At the RPBE//r2SCAN+rVV10 level, the etch step (*Ge)2(*GeH)GeH + F2(g) → (*Ge)2(*GeH)GeF + HF(g) (F2 replacing H) on H-Ge(100) surface (2×1, 1 H on each dimer atom) (1.28 nm² cell) (remark: not checked against measurements; the molecule's second half may instead land elsewhere or escape) shows an energy of the adsorbed products relative to the separated reactants of -5.66 eV and a desorption energy E_des of the volatile product of -0.07 eV.

According to r2SCAN + T-matrix and Boltzmann transport, S on the O site in cassiterite (tin dioxide) (neutral, averaged over directions) (remark: this method missed its lab check) has a defect density required to reduce the lattice thermal conductivity by 10% at 300 K of 3.1e+19 per cm³ and a defect density required to reduce the lattice thermal conductivity by 50% at 300 K of 4.9e+20 per cm³.

At the HSE level, a Si vacancy near the interface of Si3N4 on Si(111) (4.6 Å into the Si from interface 1, at a site bonded to 4 Si) (remark: one site in one model; a nearby site is lower; a lower state of another sort isn't counted; this method missed its lab check) shows a defect level (+1/0) above E_V of silicon of 0.01 eV, a (+1/0) charge transition level below the CBM of Si of 1.11 eV, a defect level (+1/0) above E_V of a-Si3N4 of 1.47 eV, a thermodynamic transition level (+1/0), energy below the conduction band minimum of amorphous Si3N4 of 2.97 eV, a defect level (0/-1) above E_V of silicon of 0.80 eV and a (0/-1) charge transition level below the CBM of Si of 0.33 eV.

At the LAK on r2SCAN geometries level, an In atom (bonded to 6 O; 3.45 Å from the defect) at an O vacancy with one H 2.9 Å away (charge -1; as H on metal; the missing O was bonded to 2 Ga and 1 Zn; the metals nearest to the vacant site are In at 2.1 Å, In at 2.1 Å, Zn at 2.2 Å, Zn at 3.3 Å and Ga at 3.4 Å) in In-Ga-Zn oxide (amorphous, 2:1:2 metal atomic ratio) (remark: such values missed their lab check, which had only other elements; a learned potential made the glass; it may ionize in a larger cell; metals trap two of the electrons, and in HSE06 such forms are almost never as stable as charge +1; includes a lasting rearrangement of the glass) shows a ¹¹⁵In NQCC (C_Q) of 65 MHz.